{"formula": "a free-standing (100) film of 6 cation layers cut from β (C2/m) Ga2O3", "case": "indexed on a 12.2 × 3.0 × 5.8 Å cell, 2×1 cell, bare, doped with 2 Zn for Ga and 1 O vacancy per 35 Å² cell, dopants in the middle layers", "xc": "r2SCAN+rVV10", "remark": "not checked against measurements", "mean Zn ECoN": 3.95, "mean Zn bond distance [Å]": 1.946, "mean net atomic charge of Zn from Bader analysis [e]": 1.30, "smallest zinc–zinc spacing [Å]": 3.00, "min. V_O–Zn spacing [Å]": 2.05, "mean change in the vectors of bonds distant from the dopant sites [Å]": 0.01}